First-principles data

Crystal  Symmetry  Case  Method  Result
Li3AgNp2Se6  C2/m  237Np Mössbauer spectrum  r²SCAN  Np isomer shift relative to NpAl2 0.00 mm/s
NpRbS3  #221  Np-237 Mossbauer data  r2SCAN+rVV10  Np isomer shift relative to NpAl2 -17 mm/s; quadrupole coupling eQV_zz at the Np site 0.00 mm/s